First-principles data

* BaSrAgBi (F-43m): PET-OMAD-S (machine-learned potential) volume 33.5 Å³/atom